Task: estimate the HSE06 result for N on the O site in monoclinic hafnium dioxide (O site with Hf coordination number 3 and average bond distance 2.08 Å, supercell moment 1 μB for charge +2, 0 μB for charge +1, metastable atomic arrangement for charge +2) (remark: one charge is never the lowest (negative U)).
Answer: ΔQ (+2/+1) 2.68 amu^½ Å and maximum atomic displacement between charge states +2 and +1 0.16 Å